{"formula": "orthorhombic Sb2Se3", "case": "W interstitial", "xc": "r²SCAN+rVV10", "W–Se nearest-neighbour bond length for charge +6 [Å]": 2.31, "W–Se nearest-neighbour bond length for charge +5 [Å]": 2.30, "W–Se nearest-neighbour bond length for charge +4 [Å]": 2.38, "W–Se nearest-neighbour bond length for charge +3 [Å]": 2.53, "W–Se nearest-neighbour bond length for charge 0 [Å]": 2.27, "W–Se nearest-neighbour bond length for charge -1 [Å]": 2.46}